Si7C3Ge4 (R3m), phosphorus replacing germanium (next to 4 Si), 25% P
functional: GFN1-xTB (tight binding)
N(E) within ~0.4 eV of E_F: 0.214 states/eV per atom